{"formula": "KCaNiCl6", "sg": "C2", "xc": "r2SCAN+U+rVV10", "electron effective mass [electron masses]": 12.00}
{"formula": "SrPd3Zn2", "sg": "P6/mmm", "xc": "DFT (r2SCAN)", "mean Bader charge (Sr) [e]": 1.41, "mean Bader charge (Pd) [e]": -0.63, "mean Bader charge (Zn) [e]": 0.24}